DFT results

Compound	Symmetry	System	Functional	Remark	Result
lanthanum-doped ZrO2, monoclinic P21/c polymorph, 6.25% cation-site substitution, 1.56% of O sites vacant as compensation	-	epitaxially strained to the (111) plane of the polar phase at 0% biaxial strain, in its own lowest-energy orientation, single Zr30La2O63 SQS	DFT-r2SCAN	not checked against measurements	ε_r^S (static, mean) 22.9; out-of-plane static permittivity at fixed strain, long axis about 55° and twofold axis about 55° from the film normal, with the normal inside the obtuse monoclinic angle 24.8; ⟨ε_∞⟩ 5.02; lowest principal static dielectric constant at constant strain 20.7; middle eigenvalue of the static dielectric tensor at fixed strain 22.6; largest principal low-frequency dielectric constant, clamped (fixed strain) 25.5
gaseous Nb(OH)⁺	-	cation of: hydroxoniobium	ωB97M-V//ωB97X-D3(BJ)	-	ground-state multiplicity 4
In2O3 (amorphous)	-	H atom (of a hydroxyl; nearest O at 0.976 and 2.17 Å; its O has In at 2.17 Å (which has 6 O), In at 2.37 Å (6 O), In at 2.45 Å (5 O)) at an O vacancy holding two H (charge +2; as one H on metal and a hydroxyl; the missing O was bonded to 4 In; nearest metals In at 2.0 Å, In at 2.3 Å, In at 2.4 Å, In at 3.0 Å and In at 3.7 Å)	HSE06 on r2SCAN geometries	such values missed their lab check, which had only other elements; a learned potential made the glass	²H quadrupole coupling constant C_Q 0.267 MHz; quadrupolar asymmetry parameter η_Q 0.05
0.5 ML O(3-fold hollow)/Mo(110)-(2×1)	-	surface Mo atom (bonded to O and 10 Mo, and to F of the adsorbate; 1.1 Å below the adsorbate-free surface's top heavy atom; one of 4 alike) beside reacted MoF6 (split into F4Mo (on Mo and O) and 2 × F (on Mo)), coverage 0.89 × 10¹⁴ cm⁻²	r2SCAN ΔSCF on r2SCAN+rVV10 geometries	its lab check passed, but had no case like this; other products may be lower	Mo 3d5/2 core-level binding energy relative to E_F (calibrated against one experimental peak) 228.10 eV; Mo 3d5/2 binding energy shift relative to the substrate peak 0.20 eV; initial-state component of the Mo 3d5/2 binding energy shift with respect to the substrate line 0.37 eV; relaxation contribution to the Mo 3d5/2 chemical shift with respect to the substrate peak -0.17 eV
gas-phase dissociation Si(nPr)F2⁻ → SiF2 + nPr⁻	-	-	ωB97M-V//ωB97X-D3(BJ)	not checked against measurements	dissociation energy at 0 K 3.30 eV
ZrO2(001) (monoclinic, hydroxylated, bridging OH at 7.5 nm⁻²)	-	surface O atom (bonded to H and 2 Zr; level with the surface's top heavy atom; one of 4 alike)	r2SCAN ΔSCF on r2SCAN+rVV10 geometries	its lab check passed, but had no case like this	binding energy E_b of the oxygen 1s level with respect to the vacuum level on a scale anchored to one measured peak 536.23 eV; O 1s binding energy shift relative to the substrate peak 1.21 eV; initial-state component of the O 1s binding energy shift with respect to the substrate line 0.00 eV; relaxation contribution to the O 1s chemical shift with respect to the substrate peak 1.21 eV
gas-phase dissociation AlMe2(NEtMe)⁻ → AlMe2 + NEtMe⁻	-	-	ωB97M-V//ωB97X-D3(BJ)	not checked against measurements; the ion is at best metastable	dissociation energy at 0 K 3.24 eV
Ga DB (As_2O back-bonded) near Al2O3/In0.5Ga0.5As(001) with cation termination	-	0.5 Å into the In0.5Ga0.5As from interface 2, the lower cation-terminated (001) face of In0.5Ga0.5As against Al2O3, total charge 0, reaction: Ga-H + H′2 → Ga-H′ + HH′	RPBE + transition-state theory with a kT/h prefactor	one path at one site in one model; the reactants have a lower arrangement; not checked against measurements	lg(k_f/s⁻¹), ZPE-corrected, at 125 °C 8.2; lg(k_f/s⁻¹), ZPE-corrected, at 400 °C 10.4
CoSi2	Fm-3m, no. 225	free-standing (110) slab, 0.75 nm thick,, 4 atomic planes, ordered array of 5 Cl adatoms per nm² on the upper surface	DFT-r2SCAN	-	N(E_F) per atom of the conductor 0.495 states/(eV atom)
Sc substituting for Ga paired with O substituting for N at the 180° domain wall on (10-10) in wurtzite GaN	-	zigzag-type IDB*, q = +1, defect coordinates (0.333, 0.667, 0) and (0.333, 0.667, -0.5) referred to the non-polar parent structure, defect coverage of one per 99 Å² of wall, planar wall displacement	r2SCAN on r2SCAN+rVV10 geometries	not checked against measurements	domain-wall motion barrier without the defect, for the same wall area 3.418 eV
amorphous phase of In-Ga-Zn-O with 1:1:4 cation stoichiometry	-	Zn atom (bonded to 4 O; 3.86 Å from the defect) at an O vacancy holding one H (charge +1; as H on metal; the missing O was bonded to 4 Zn; nearest metals Zn at 2.0 Å, Zn at 2.0 Å, Zn at 2.0 Å, Zn at 3.0 Å and Zn at 3.4 Å)	DFT-r2SCAN	such values missed their lab check; a learned potential made the glass; the sign means little, as η is near 1	⁶⁷Zn quadrupole coupling C_Q (eQV_zz/h) -16.7 MHz; quadrupolar asymmetry parameter η_Q 0.99
hexagonal La2O3	P-3m1, no. 164	carbon incorporated on the oxygen sublattice, charge -1, spin 1/2, on the O site with 6 La at a mean 2.73 Å, about D3d symmetry, nucleus: La with 6 O at 2.39 to 2.78 Å and 1 C at 2.73 Å, 2.73 Å from the atom with the most spin, mean of 6 alike	DD-PBE0 on HSE06 geometries	-	Voronoi atomic spin population ρ 0.021 electrons
a 6-atom Ir cluster on TiN(111), with a full layer of NH in the places of the next N	-	unreacted with the surface	r2SCAN+rVV10	this method missed its lab check; a lower flat form between the capping groups may have been missed; a larger cell may hold a lower, longer shape; an idealized termination	energy of the heaped or upright form less the flat-lying form -1.92 eV
reaction Sc(Me-amd)(Cp)* → Sc(Cp)* + Me-amd* on Al/Sc-terminated Al3Sc(111)	-	Me-amd: N,N'-dimethylacetamidinate	optB88-vdW//rev-vdW-DF2	the same calculation in rev-vdW-DF2 missed its lab check; no saddle, and the path may rise further	energy of the highest point on the proposed path relative to the adsorbed reactant 0.64 eV
reaction CCCCHO* + O* → CCCCO* + OH* on the Ru(10-11) surface	-	-	rev-vdW-DF2	not checked against measurements	energy change of the surface reaction, each species adsorbed on its own 0.73 eV
SO2Cl2/Cu(111), clean surface	-	coverage 1.14 per nm², reacted: split into SO2 (on Cu) and 2 × Cl (on Cu), 2 S-Cl bonds opened	rev-vdW-DF2	-	closest bonding distance of adsorbate Cl to surface Cu 2.36 angstrom